First-principles data

Within LAK on r2SCAN geometries, an O atom (bonded to 2 Ga and 2 Zn at 1.88 to 2.12 Å) in amorphous gallium-zinc oxide (1:1 Ga:Zn) (quenched, defect-free, sample ID 6) (remark: such values missed their lab check; a learned potential made the glass) is found to have an electric quadrupole coupling constant C_Q of the O-17 nucleus of 2.86 MHz.